With DFT (r2SCAN), we obtain for an O atom (bonded to 1 In, 1 Ga and 2 Zn; 2.81 Å from the defect) at an O vacancy holding one H (charge -1; as H on metal; the missing O was bonded to 1 In and 3 Zn; nearest metals In at 1.4 Å, Zn at 2.2 Å, Zn at 2.4 Å, Zn at 3.0 Å and In at 3.2 Å) in amorphous InGaZnO4 (remark: such values missed their lab check; a learned potential made the glass; metals trap two of the electrons, and in HSE06 such forms are almost never as stable as charge +1; includes a lasting rearrangement of the glass) a C_Q(¹⁷O) of -3.19 MHz and an electric-field-gradient (EFG) asymmetry η of 0.42.